DFT results

compound; symmetry; case; theory; remark; result
AgSn2Sb; R-3m, rhombohedral; biaxially strained by -1.5% in the (0001) plane; LDA; -; "DOS within ~0.2 eV of EF 0.434 states/eV per atom; mean Fermi velocity ⟨vF⟩ 9.412 10⁵ m/s; E_strained − E_unstrained 1.537 meV atom⁻¹; mean biaxial stress (tension positive) -0.606 GPa"
Zr2TiMoN4; P2/m, monoclinic; biaxially strained by +3% in the (100) plane; PET-MAD-S 1.6 (machine-learned potential); -; "E_strained − E_unstrained 21.34 meV atom⁻¹; mean biaxial stress (tension positive) 10.55 GPa"
Zn4InAlO7; P63/mmc, hexagonal; -; MACE-MPA-0 (machine-learned potential); -; volume 12.0 Å3/atom
Li4OBr2; I4/mmm; -; HSE; -; calculated direct gap Eg,dir 6.218 eV
Hf2Zr2C3O; R-3m, rhombohedral; at 15 GPa; r²SCAN; -; bulk elastic modulus 288 GPa
Cd3ZnSSe3; P3m1, trigonal; -0.75% [1-100] uniaxial strain; HSE; -; average transverse strain 0.250 %
GaBN2; R3m, rhombohedral; -; r²SCAN; -; electron effective mass 0.42 m_0
LuSc2ZnN; P4/mmm; -; HISS; -; volume 17.9 Å3/atom
Ta3Ru3Cu4; P3m1; -; LDA; doubtful: it includes the strain energy of another functional's geometry; heat of formation 0.28 eV atom⁻¹
MgIn2SeSTe2; P1; P1 order with 50% unlike pairs; r²SCAN; -; heat of formation -0.77 eV atom⁻¹
C4H10N4O2; P21/c, monoclinic; under +1.8% shear between [010] and [001]; rVV10; -; "E_strained − E_unstrained 0.075 meV atom⁻¹; shear stress 0.158 GPa"
Co4Ni5Pt; Amm2, orthorhombic; -; r²SCAN; -; net magnetic moment μ 1.15 μB per atom
V5WRu4; P4/mmm; -; GGA-PBEsol; -; heat of formation -0.22 eV atom⁻¹
Ti5Co2; C2/c, monoclinic; -2% [010] uniaxial strain; HSE; -; calculated band gap 0.00 eV
Fe3GeO4; I-42m, tetragonal; using the Cu3GeO4 cell parameters; r²SCAN; -; "DOS within ~0.2 eV of EF 0.475 states/eV per atom; spin polarization around the Fermi energy -88.01 %; maximum local spin moment 3.355 μB"
C7H8P4Te; P21, monoclinic; -; LDA; doubtful: it includes the strain energy of another functional's geometry; heat of formation 0.15 eV atom⁻¹
ScTa2Ga4; I4/mmm, tetragonal; -; MACE-MPA-0 (machine-learned potential); -; "single-crystal elastic constant C44 49.31 GPa; ν (Hill average) 0.290; polycrystalline longitudinal sound velocity 4.638 km s⁻¹; speed of sound (shear waves, polycrystal) 2.521 km s⁻¹; ΘD (elastic) 324.4 K"
Ti3Cr2C2N3; I4mm, tetragonal; -; PET-OMat-S (machine-learned potential); -; bulk elastic modulus 221 GPa
CaMnO2; P4/mmm, tetragonal; -; GGA-PBEsol; not the ground state; volume 11.6 Å3/atom
CH4N2Se; Pmc21, orthorhombic; using the CH4N2S cell parameters; HSE06+BSE; -; refractive index at 589 nm including excitonic effects 2.103
Cs3KAg2P2; Pm; -; TPSS; -; directionally averaged hole effective mass (harmonic mean) 1.882 m_0
W2PtAl3; R-3m, rhombohedral; -; GGA-PBEsol; -; heat of formation -0.29 eV atom⁻¹
W6NiGa; Pm-3; +3.6% biaxial strain in the (110) plane; PET-MAD-S 1.6 (machine-learned potential); -; volume 15.7 Å3/atom
AgMnO2; P-1, triclinic; -; PET-OMat-S (machine-learned potential); -; "VRH shear modulus G 34.76 GPa; E_Hill 94.14 GPa; ν (Hill average) 0.354; polycrystalline longitudinal sound velocity 5.008 km s⁻¹; speed of sound (shear waves, polycrystal) 2.381 km s⁻¹; ΘD (elastic) 337.5 K"